DFT results

formula; case; theory; remark; TS distance between the H and N atoms that become bonded [Å]; TS distance between the Mn and O atoms that become bonded [Å]; TS bond length of the O–H bond that is cleaved [Å]; transition-state interatomic distance of the Mn–N bond broken in the reaction, smaller of two values [Å]; R(Mn-N) in the transition-state geometry, longer of the two bonds broken [Å]; lower bound on the imaginary frequency of the transition state [1/cm]
hydroxylated monoclinic HfO2(-111), with 2.3 terminal OH and 2.3 bridging OH per nm²; "reaction O-H* + Mn(iPr-amd)2 → O-Mn(iPr-amd)* + HiPr-amd (first ligand exchange; iPr-amd = N,N'-diisopropylacetamidinato), 1.31 nm² cell"; r²SCAN+rVV10; crowded by its periodic images; 1.34; 2.08; 1.17; 2.12; 2.75; 712